First-principles data

Crystal & Symmetry & Method & Bulk modulus [GPa] \\
\hline
terbium indium sulfide (Tb3In5S12) & P21/m, no. 11 & DFT (r2SCAN) & 65 \\
BiO(NO3) & Pcca, no. 54 & r2SCAN+rVV10 & 66 \\
Sc2Ir3PtSi4 & P-4m2 & DFT (r2SCAN) & 196 \\
strontium rhodium iridium phosphide (SrRhIrP2) & P3221, no. 154 & DFT (r2SCAN) & 136 \\